DFT results

r2SCAN+rVV10 predicts that C14H12Br2CoO6 [C2/c, #15] has an effective mass of electrons of 4.50 mₑ.